First-principles data

Q: What does PBE give for the (10-12) twin boundary in Re with two segregated Si atoms?
A: The interfacial energy of the grain boundary is -0.337 J m-2, the work of separation (WoS) is 5.46 J m-2, the GB embrittlement potency is 0.783 eV per solute and the E<sub>seg</sub> of the least bound solute is -1.42 eV.

Q: What does spin-polarised PBEsol give for the +2.2%-strained Rh/Co<sub>2</sub>/Re<sub>1</sub>/Ag<sub>1</sub> multilayer?
A: The electron work function is 4.82 eV and the work of separation of the capping layer is 6.46 J m-2.

Q: What does VASP (rev-vdW-DF2) give for SiO<sub>2</sub>-LAU at T = 245 K and p = 1 bar (krypton as the only adsorbate)?
A: The diffusion barrier is 6.03 RT and the log10 of the Henry's law constant in mmol/(g bar) is 1.72.

Task: estimate the r²SCAN result for the (210) surface of NiPtSi (Pnma) (no spin).
Answer: surface energy per unit area 1.49 J m-2